DFT results

## Ag5 Ca2 Zn2 (space group P4/mmm), Ga atom occupying a Zn lattice site (Ga_Zn), site fraction 1/8
GAM results
remark: doubtful: it includes the strain energy of another functional's geometry
substitution energy E_sub: -0.33 eV

## Si7 Sn1 (space group Pmm2), As atom occupying a Si lattice site (As_Si) (site 4 of 7), site fraction 1/28
LAK results
remark: doubtful: it includes the strain energy of another functional's geometry
substitution energy E_sub: 0.67 eV

## Mo3 Ta1 W1 (space group I4mm), Nb atom occupying a W lattice site (Nb_W), site fraction 1/5
r2SCAN+SOC results
substitution energy E_sub: -0.32 eV

## Al1 Co1 Ir1 Ti1 (space group P4mm), Cu atom occupying an Ir lattice site (Cu_Ir), site fraction 1/8
DFT (PBEsol) results
substitution energy E_sub: 1.20 eV

## C5 Si4 Ta1 (space group P3m1), Sb atom occupying a Ta lattice site (Sb_Ta), site fraction 1/4
SCAN results
remark: doubtful: it includes the strain energy of another functional's geometry
substitution energy E_sub: 3.33 eV

## Co3 Fe2 Ge1 (space group P-3m1), Cr atom occupying a Fe lattice site (Cr_Fe) (site 2 of 3), site fraction 1/12
MACE-MPA-0 (machine-learned potential) results
substitution energy E_sub: 0.42 eV

## orthorhombic SiS2, Li atom occupying a Si lattice site (Li_Si), site fraction 1/12
SevenNet-0+D3(BJ) (machine-learned potential) results
substitution energy E_sub: 1.26 eV

## Ag1 Cd2 In1 Se4 (space group I-42m), Hg atom occupying an Ag lattice site (Hg_Ag), site fraction 1/4
DFT-LDA results
remark: doubtful: it includes the strain energy of another functional's geometry
substitution energy E_sub: 0.45 eV

## Cu2 In2 Pd2 Ti1 Zr1 (space group P-4m2), Nb atom occupying a Zr lattice site (Nb_Zr), site fraction 1/4
DFT (PBEsol) results
substitution energy E_sub: 1.23 eV

## Rh3 Ti5 (space group P6_3/mcm), Mo atom occupying a Ti lattice site (Mo_Ti) (8-fold site), site fraction 1/20
MS-PBEl results
remark: doubtful: it includes the strain energy of another functional's geometry
substitution energy E_sub: 0.71 eV

## Pd3 Te4 (space group C2/m), I atom occupying a Te lattice site (I_Te) (4-fold site), site fraction 1/16
r2SCAN meta-GGA results
substitution energy E_sub: 0.24 eV

## Bi2Se3O10 (space group C2/c), Te substituting for Se (4-fold site), 1 in 6
HSE06 hybrid DFT results
remark: doubtful: it includes the strain energy of another functional's geometry
substitution energy E_sub: 0.12 eV

## K3Zn2F7 (space group I4/mmm), Rb substituting for K (12-fold site), 1 in 6
DFT (PBEsol) results
substitution energy E_sub: 0.08 eV

## Au3 V1 (space group I4/mmm), Ag atom occupying an Au lattice site (Ag_Au) (site 1 of 2), site fraction 1/24
DFT (PBEsol) results
substitution energy E_sub: 0.23 eV

## Sc2Se3 (space group C2/m), Cl substituting for Se (site 1 of 2), 1 in 18
WC results
remark: doubtful: it includes the strain energy of another functional's geometry
substitution energy E_sub: -0.64 eV

## Fe1 Rh4 (space group I4/mmm), Ni atom occupying a Fe lattice site (Ni_Fe), site fraction 1/5
r2SCAN meta-GGA results
remark: not the ground state
substitution energy E_sub: -0.15 eV

## rock-salt InAs (space group Fm-3m), Ag substituting for In, 1 in 16
rev-vdW-DF2 results
remark: doubtful: it includes the strain energy of another functional's geometry
substitution energy E_sub: 0.74 eV

## Ba2 O5 W1 (space group Pnma), vanadium atom occupying a W lattice site, site fraction 1/4
r2SCAN+D3(BJ)-ATM results
substitution energy E_sub: 1.95 eV

## O1 Ti1 (space group P-62m), Pb atom occupying a Ti lattice site (Pb_Ti) (3-fold site), site fraction 1/18
r2SCAN meta-GGA results
substitution energy E_sub: 5.03 eV

## Hf1 N2 Zr1 (space group Pmmn), W atom occupying a Hf lattice site (W_Hf), site fraction 1/8
r2SCAN meta-GGA results
remark: doubtful
substitution energy E_sub: 3.51 eV

## Nb3B2 (space group P4/mbm), In substituting for Nb (6-fold site), 1 in 18
r2SCAN meta-GGA results
substitution energy E_sub: 4.12 eV

## L12 PdCu3 (space group Pm-3m), Sn substituting for Pd, 1 in 8
PET-MAD-S 1.6 (machine-learned potential) results
substitution energy E_sub: 0.65 eV

## CaZnSi (space group P63/mmc), Li substituting for Zn, 1 in 8
HSE06 hybrid DFT results
substitution energy E_sub: 0.49 eV

## TiSe2, As substituting for Se in a sheet, 1 in 24
BEEF-vdW results
remark: doubtful: it includes the strain energy of another functional's geometry
substitution energy E_sub: 1.57 eV

## Cu3 Zn1 (space group P6_3/mmc), Al atom occupying a Zn lattice site (Al_Zn), site fraction 1/6
r2SCAN meta-GGA results
substitution energy E_sub: -0.52 eV

## delta-Al3Ni2, Fe atom occupying a Ni lattice site (Fe_Ni), site fraction 1/18
DFT-LDA results
remark: doubtful: it includes the strain energy of another functional's geometry
substitution energy E_sub: 0.89 eV

## La2 O7 Sn2 (space group Fd-3m), Y atom occupying a La lattice site (Y_La), site fraction 1/8
r2SCAN+SOC results
substitution energy E_sub: -0.18 eV

## C2 Mg1 (space group P4_2/mnm), Ti atom occupying a Mg lattice site (Ti_Mg), site fraction 1/16
DFT (PBEsol) results
substitution energy E_sub: 0.22 eV

## Ag1 Bi1 Se3 Sr1 (space group P2_1/m), Hf atom occupying a Bi lattice site (Hf_Bi), site fraction 1/4
r2SCAN meta-GGA results
substitution energy E_sub: -2.02 eV

## Hf2 N3 Zr2 (space group P-1), S atom occupying a N lattice site (S_N) (next to 2 Hf and 4 Zr), site fraction 1/12
MACE-MPA-0 (machine-learned potential) results
substitution energy E_sub: 1.94 eV

## chalcopyrite-type ZnGeP2, Sn atom occupying a Ge lattice site (Sn_Ge), site fraction 1/16
vdW-DF results
remark: doubtful: it includes the strain energy of another functional's geometry
substitution energy E_sub: 0.16 eV

## Sn1 Te2 Y3 (space group C2/c), P atom occupying a Te lattice site (P_Te) (site 2 of 2), site fraction 1/12
DFT (PBEsol) results
substitution energy E_sub: -0.32 eV